Computed values

- WGeO4 (space group Pnna), +2% biaxial strain in the (001) plane, other dimensions held: DFT-r2SCAN elastic strain energy 6.380 meV atom⁻¹, mean in-plane normal stress in the tension-positive convention 4.134 GPa
- BaAl2O4 (space group P6_322, no. 182), uniaxial strain ε = +1.2% along [0001]: rigid-ion Morse (force field) elastic strain energy 1.115 meV atom⁻¹, stress along the uniaxial loading direction (positive for tension) 2.021 GPa
- NiAs-type BaO (space group P6_3/mmc, no. 194), biaxially strained by -2% in the (10-10) plane: DFT (LDA) elastic strain energy 7.271 meV atom⁻¹, mean in-plane normal stress in the tension-positive convention -3.031 GPa
- Fe2CoMn3 (space group P2/m), -1% biaxial strain in the (010) plane: CHGNet 0.3.0 (machine-learned potential) elastic strain energy 1.912 meV atom⁻¹, mean in-plane normal stress in the tension-positive convention -2.827 GPa
- TiAl3Cu12 (space group Fmm2, no. 42), uniaxial strain ε = -1% along [100]: EAM (force field) (remark: doubtful: it relaxed to a cell whose proportions differ from the given one's by over 8%) elastic strain energy 0.540 meV atom⁻¹, stress along the uniaxial loading direction (positive for tension) -1.286 GPa
- SiO2 (space group P6_322, no. 182), -2.4% [11-20] uniaxial strain, lateral dimensions fixed: non-SCC DFTB (tight binding) (remark: doubtful: the cells may differ in a second way, such as a distortion that only some of them made, so their differences needn't come from the stated change) elastic strain energy 1.784 meV atom⁻¹, stress along the uniaxial loading direction (positive for tension) -1.668 GPa
- B20 CoSi, uniaxial strain ε = +2% along [111]: DFT-HSE06 elastic strain energy 3.830 meV atom⁻¹, stress along the uniaxial loading direction (positive for tension) 5.847 GPa
- Al3B2Sb5 (space group I-4m2, no. 119), -4.5% equibiaxial strain in (001), other strain components zero: DFT-PBEsol (remark: doubtful: two programs disagree under PBEsol) elastic strain energy 52.13 meV atom⁻¹
- inverse perovskite Ti3AlN, uniaxial strain ε = +2.4% along [001]: DFT-r2SCAN elastic strain energy -0.729 meV atom⁻¹, stress along the uniaxial loading direction (positive for tension) 0.350 GPa
- AgCu2Al (space group Pm, no. 6), uniaxial strain ε = -1.2% along [010]: DFT-PBEsol (remark: doubtful) elastic strain energy 0.511 meV atom⁻¹
- Pb3STe2 (space group Immm), -1.5% biaxial strain in the (010) plane: PET-OMat-S (machine-learned potential) elastic strain energy 5.451 meV atom⁻¹, mean in-plane normal stress in the tension-positive convention -1.867 GPa
- Nb6Cr (space group C2/m, no. 12), +3% equibiaxial strain in (010), other strain components zero: GFN1-xTB (tight binding) elastic strain energy 24.14 meV atom⁻¹, mean in-plane normal stress in the tension-positive convention 5.675 GPa
- MgAl2O4 spinel (space group Fd-3m), -1.5% uniaxial strain along [111]: rigid-ion Morse (force field) elastic strain energy 2.008 meV atom⁻¹, stress along the uniaxial loading direction (positive for tension) -4.532 GPa
- VCoGe (space group Pnma), -2.4% biaxial strain in the (001) plane: DFT-PBEsol elastic strain energy 15.79 meV atom⁻¹, mean in-plane normal stress in the tension-positive convention -8.524 GPa
- Fe3Si (space group Fm-3m), -3% uniaxial strain along [111]: DFT-HSE06 (remark: doubtful) elastic strain energy -45.64 meV atom⁻¹, stress along the uniaxial loading direction (positive for tension) -1.702 GPa
- IrBiS (space group P213), -2.4% uniaxial strain along [001]: DFT-PBEsol elastic strain energy 8.695 meV atom⁻¹, stress along the uniaxial loading direction (positive for tension) -6.049 GPa